Simulation summary

Q: What does GGA-PBEsol give for Ge substituting for Al in AlVO4 in P2/c (1 in 4)?
A: The energy of substitution is 3.61 eV.

Task: estimate the GGA-PBEsol result for a neutral B vacancy in a sheet of BSe (B-rich case, periodic cell with 36 atoms).
Answer: E_form 1.87 eV

Q: What does HISS give for the (110) surface of Ti₃Au₅ in P4/mmm, tetragonal (film thickness 7.2 Å) (remark: doubtful: it includes the strain energy of another functional's geometry)?
A: The γ_surf is 1.19 J/m².

Task: estimate the r²SCAN result for Ag incorporated on the Ca sublattice in perovskite RbCaH₃ (site fraction 1/8).
Answer: energy of substitution 4.16 eV

Task: estimate the LDA result for the (100) surface of ZrAu₂Al₂ in P4/nmm, tetragonal (film thickness 4.1 Å) (remark: doubtful: it includes the strain energy of another functional's geometry).
Answer: γ_surf 1.60 J/m²

Q: What does r²SCAN give for RuIr2Co9 in P-6m2 (remark: doubtful: it includes the strain energy of another functional's geometry)?
A: The formation enthalpy is 0.09 eV atom⁻¹.

Q: What does r²SCAN give for Al incorporated on the Fe sublattice in Ta₃W₂Fe in P4/mmm, tetragonal (site fraction 1/4)?
A: The unit-cell parameter a is 3.216 Å, the c is 9.443 Å, the mean dopant-site bond length (CN = 8) is 2.768 Å and the per-atom volume change ΔV/V0 is 1.256 %.

Q: What does HSE06 give for the (11-20) surface of Ge₉C in R3m, rhombohedral (film thickness 5.8 Å) (remark: doubtful: it includes the strain energy of another functional's geometry)?
A: The γ_surf is 0.78 J/m².

Task: estimate the r²SCAN result for Mg₂Cd₂SeTe₃ in Pm, monoclinic.
Answer: harmonic mean of the directional hole effective masses 0.445 mₑ, polycrystalline shear modulus in the Voigt-Reuss-Hill approximation 14.03 GPa, Hill-averaged Young's modulus 37.80 GPa, νH 0.347, polycrystalline longitudinal elastic wave velocity vl 3.581 km/s and transverse elastic wave velocity in the polycrystal 1.732 km/s

Q: What does LDA give for Hf₅Zn₂Ga in I4/mmm, tetragonal?
A: The average DOS within approximately ±0.4 eV of the Fermi level is 0.810 states/eV per atom.

Q: What does MACE-MPA-0 (machine-learned potential) give for Fe2PtCo6 in C2/m?
A: The polycrystalline shear modulus in the Voigt-Reuss-Hill approximation is 78.06 GPa, the Hill-averaged Young's modulus is 205.3 GPa, the highest Γ-point phonon frequency of the simulation cell is 227.4 cm⁻¹, the νH is 0.315, the polycrystalline longitudinal elastic wave velocity vl is 5.300 km/s and the transverse elastic wave velocity in the polycrystal is 2.754 km/s.

Q: What does optB88-vdW give for Bi₂SiO₅ in Cmc2₁, orthorhombic?
A: The harmonic mean of the directional hole effective masses is 1.332 mₑ.